Within RPBE on rescaled r²SCAN geometries, an interstitial O atom in TaN (P$\bar{6}$m2) (H$_2$O and H$_2$ partial pressures of 1 bar each, compound formation neglected) (remark: not checked against measurements) is found to have a log10 of the equilibrium concentration of dissolved O in atoms per host atom at 100 °C of -40.9, a log10 of the equilibrium concentration of dissolved O in atoms per host atom at 400 °C of -23.9 and a log10 of the equilibrium concentration of dissolved O in atoms per host atom at 800 °C of -15.9.
The bound vacancy–oxygen pair in Pd (Fm$\bar{3}$m) (exposed to O$_2$ gas at 1 bar, equilibrium vacancy population, compound formation suppressed) was studied in PBEsol on rescaled r²SCAN geometries (remark: not checked against measurements; run without spin, though r2SCAN would give the crystal moments), where its log10 of the equilibrium concentration of dissolved O in atoms per host atom at 100 °C equals -20.1, its log10 of the equilibrium concentration of dissolved O in atoms per host atom at 400 °C equals -12.8 and its log10 of the equilibrium concentration of dissolved O in atoms per host atom at 800 °C equals -9.3.
O trapped at a vacancy in Al (Fm-3m) (vacancies in equilibrium, under 1 bar of O2, if no compound forms) was studied in r²SCAN (remark: not checked against measurements; beyond the dilute limit, so only a formal value), where its log10 of the equilibrium concentration of dissolved O in atoms per host atom at 100 °C equals 35.1, its log10 of the equilibrium concentration of dissolved O in atoms per host atom at 400 °C equals 17.7 and its log10 of the equilibrium concentration of dissolved O in atoms per host atom at 800 °C equals 9.8.